DFT results

Task: estimate the r2SCAN+rVV10 result for the reaction Al-O + HF → Al-F + H-O of one molecule with one Al-O bond in LaAlO3 (amorphous) (at one 1.76 Å bond picked for a low transition state, with the attacked Al bonded to 4 O, and the leaving O to 1 Al and 3 La at angles of 84°, 123° and 131° to the bond, before the molecule comes) (remark: a learned potential made the glass).
Answer: net Bader charge of the aluminum atom under attack 2.47 e and QTAIM charge of the leaving O atom -1.55 e

Q: What does r2SCAN+rVV10 give for the reaction Al-O + HCl → Al-Cl + H-O of one molecule with one Al-O bond in Al2SiO5 (amorphous) (encounter complex before reaction at one 1.92 Å bond selected for a low-lying TS, attacked Al centre with 5 O ligands, departing O linked to 3 Al at 124° and 127° to that bond) (remark: a learned potential made the glass)?
A: The net Bader charge of the aluminum atom under attack is 2.51 e, the QTAIM charge of the leaving O atom is -1.66 e, the atoms-in-molecules (AIM) net charge of the molecule's chlorine is -0.44 e and the Bader charge of the transferred hydrogen is 0.41 e.